{"compound": "wurtzite GaN", "space_group": "P63mc", "system": "Sc on Ga's site next to a vacancy of Ga, in its lowest form at each charge", "method": "HSE06 hybrid DFT", "remark": "not checked against measurements", "relaxation volume (charge -1, Fermi level at the valence band top) [Å³]": 8.4, "relaxation volume (charge -1, Fermi level at the conduction band bottom) [Å³]": 2.3, "slope of the formation energy with tensile biaxial strain in the (001) plane (charge -1, Fermi level at the valence band top) [meV/%]": -199, "slope of the formation energy with tensile strain under uniaxial stress along [100] (charge -1, Fermi level at the valence band top, minimum over orientations) [meV/%]": -69, "slope of the formation energy with tensile strain under uniaxial stress along [100] (charge -1, Fermi level at the valence band top, maximum over orientations) [meV/%]": -66}
{"compound": "quartz-type germanium dioxide", "system": "O-site F paired with O-site F, energetically preferred configuration in each charge state", "method": "HSE06 hybrid DFT", "remark": "the pair may not be bound; energies and stresses disagree on it; not checked against measurements", "relaxation volume (charge +2, Fermi level at the valence band top) [Å³]": -3.1, "relaxation volume (charge +2, Fermi level at the conduction band bottom) [Å³]": 14.9}
{"compound": "α-Al2O3", "space_group": "R-3c", "system": "Mg on Al's site next to Si on Al's site, in its lowest form at each charge", "method": "DD-r²SCAN", "remark": "the pair may not be bound; not checked against measurements", "relaxation volume (charge -2, Fermi level at the valence band top) [Å³]": 13.6, "relaxation volume (charge -2, Fermi level at the conduction band bottom) [Å³]": -2.5, "slope of the formation energy with tensile biaxial strain in the (001) plane (charge -2, Fermi level at the valence band top) [meV/%]": -604, "slope of the formation energy with tensile strain under uniaxial stress along [100] (charge -2, Fermi level at the valence band top, minimum over orientations) [meV/%]": -231, "slope of the formation energy with tensile strain under uniaxial stress along [100] (charge -2, Fermi level at the valence band top, maximum over orientations) [meV/%]": -202}
{"compound": "2H-aluminum nitride", "system": "Al-site Hf paired with a missing N atom, energetically preferred configuration in each charge state", "method": "r2SCAN meta-GGA", "remark": "not checked against measurements", "relaxation volume (charge -1, Fermi level at the valence band top) [Å³]": 6.8, "relaxation volume (charge -1, Fermi level at the conduction band bottom) [Å³]": 0.1, "slope of the formation energy with tensile biaxial strain in the (001) plane (charge -1, Fermi level at the valence band top) [meV/%]": -229, "slope of the formation energy with tensile strain under uniaxial stress along [100] (charge -1, Fermi level at the valence band top, minimum over orientations) [meV/%]": -117, "slope of the formation energy with tensile strain under uniaxial stress along [100] (charge -1, Fermi level at the valence band top, maximum over orientations) [meV/%]": -64}
{"compound": "β-silicon nitride", "space_group": "P6₃/m", "system": "Si-site Ti paired with a missing N atom, energetically preferred configuration in each charge state", "method": "HSE06 hybrid DFT", "remark": "not checked against measurements", "relaxation volume (charge +1, Fermi level at the valence band top) [Å³]": 0.5, "relaxation volume (charge +1, Fermi level at the conduction band bottom) [Å³]": 2.7, "slope of the formation energy with tensile biaxial strain in the (001) plane (charge +1, Fermi level at the valence band top) [meV/%]": 9, "slope of the formation energy with tensile strain under uniaxial stress along [100] (charge +1, Fermi level at the valence band top, minimum over orientations) [meV/%]": -62, "slope of the formation energy with tensile strain under uniaxial stress along [100] (charge +1, Fermi level at the valence band top, maximum over orientations) [meV/%]": 58}
{"compound": "rhombohedral perovskite lanthanum aluminate", "system": "La-site Sr paired with an interstitial H atom, energetically preferred configuration in each charge state", "method": "DD-r²SCAN", "remark": "rough, as the host's stress is far from linear; depends on the cell's size; not checked against measurements", "relaxation volume (charge +1, Fermi level at the valence band top) [Å³]": 4.2, "relaxation volume (charge +1, Fermi level at the conduction band bottom) [Å³]": 2.9}
{"compound": "Si2N2O", "space_group": "Cmc21", "system": "B on Si's site next to O on N's site, in its lowest form at each charge", "method": "HSE06 hybrid DFT", "remark": "the pair may not be bound; not checked against measurements", "relaxation volume (charge -2, Fermi level at the valence band top) [Å³]": 1.5, "relaxation volume (charge -2, Fermi level at the conduction band bottom) [Å³]": -17.1, "slope of the formation energy with tensile biaxial strain in the (001) plane (charge -2, Fermi level at the valence band top) [meV/%]": -158, "slope of the formation energy with tensile strain under uniaxial stress along [100] (charge -2, Fermi level at the valence band top) [meV/%]": -51}
{"compound": "C", "space_group": "Fd-3m", "system": "O on C's site next to S on C's site, in its lowest form at each charge", "method": "r2SCAN meta-GGA", "relaxation volume (charge +1, Fermi level at the valence band top) [Å³]": 11.7, "relaxation volume (charge +1, Fermi level at the conduction band bottom) [Å³]": 12.5, "slope of the formation energy with tensile biaxial strain in the (001) plane (charge +1, Fermi level at the valence band top, minimum over orientations) [meV/%]": -687, "slope of the formation energy with tensile biaxial strain in the (001) plane (charge +1, Fermi level at the valence band top, maximum over orientations) [meV/%]": -394, "slope of the formation energy with tensile strain under uniaxial stress along [110] (charge +1, Fermi level at the valence band top, minimum over orientations) [meV/%]": -366, "slope of the formation energy with tensile strain under uniaxial stress along [110] (charge +1, Fermi level at the valence band top, maximum over orientations) [meV/%]": -125}
{"compound": "3C-silicon carbide", "system": "Si-site Sb paired with a missing Si atom, at the global minimum of its migration energy profile", "method": "GGA-PBEsol", "remark": "not checked against measurements", "relaxation volume (charge 0) [Å³]": -1.8}
{"compound": "diamond cubic silicon", "system": "Sn on a lattice site paired with Te on a lattice site, energetically preferred configuration in each charge state", "method": "DD-r²SCAN", "relaxation volume (charge +2, Fermi level at the valence band top) [Å³]": 24.9, "relaxation volume (charge +2, Fermi level at the conduction band bottom) [Å³]": 19.4, "slope of the formation energy with tensile biaxial strain in the (001) plane (charge +2, Fermi level at the valence band top) [meV/%]": -194, "slope of the formation energy with tensile strain under uniaxial stress along [110] (charge +2, Fermi level at the valence band top, minimum over orientations) [meV/%]": -96, "slope of the formation energy with tensile strain under uniaxial stress along [110] (charge +2, Fermi level at the valence band top, maximum over orientations) [meV/%]": -86}
{"compound": "monoclinic HfO2", "space_group": "P21/c", "system": "Sc on Hf's site next to interstitial Li, in its lowest form at each charge", "method": "DD-r²SCAN", "remark": "not checked against measurements", "relaxation volume (charge 0) [Å³]": 2.4, "slope of the formation energy with tensile biaxial strain in the (001) plane (charge 0) [meV/%]": -33, "slope of the formation energy with tensile strain under uniaxial stress along [100] (charge 0) [meV/%]": -41}
{"compound": "rock-salt ZrN", "space_group": "Fm-3m", "system": "Pd on Zr's site next to a vacancy of Zr, in the lowest form on its migration path", "method": "GGA-PBEsol", "remark": "a rival form or path lies close; not checked against measurements", "relaxation volume [Å³]": 0.3}
{"compound": "hexagonal lanthanum oxide", "system": "La-site Hf paired with interstitial O, energetically preferred configuration in each charge state", "method": "r2SCAN meta-GGA", "remark": "not checked against measurements", "relaxation volume (charge +2, Fermi level at the valence band top) [Å³]": 6.8, "relaxation volume (charge +2, Fermi level at the conduction band bottom) [Å³]": 7.4}
{"compound": "beta-Ga2O3", "space_group": "C2/m", "system": "Ge on Ga's site next to Zn on Ga's site, in its lowest form at each charge", "method": "DD-r²SCAN", "remark": "not checked against measurements", "relaxation volume (charge +1, Fermi level at the valence band top) [Å³]": 3.1, "relaxation volume (charge +1, Fermi level at the conduction band bottom) [Å³]": 10.3}
{"compound": "cubic zinc sulfide", "system": "Zn-site Pb, energetically preferred configuration in each charge state", "method": "HSE06 hybrid DFT", "remark": "not checked against measurements", "relaxation volume (charge +2, Fermi level at the valence band top) [Å³]": 22.5, "relaxation volume (charge +2, Fermi level at the conduction band bottom) [Å³]": 42.8, "slope of the formation energy with tensile biaxial strain in the (001) plane (charge +2, Fermi level at the valence band top) [meV/%]": -87, "slope of the formation energy with tensile strain under uniaxial stress along [110] (charge +2, Fermi level at the valence band top) [meV/%]": -44}
{"compound": "bromellite (beryllium oxide)", "system": "Be-site B paired with Be-site Li, energetically preferred configuration in each charge state", "method": "DD-r²SCAN", "remark": "not checked against measurements", "relaxation volume (charge 0) [Å³]": 1.6, "slope of the formation energy with tensile biaxial strain in the (001) plane (charge 0) [meV/%]": -56, "slope of the formation energy with tensile strain under uniaxial stress along [100] (charge 0, minimum over orientations) [meV/%]": -35, "slope of the formation energy with tensile strain under uniaxial stress along [100] (charge 0, maximum over orientations) [meV/%]": -14}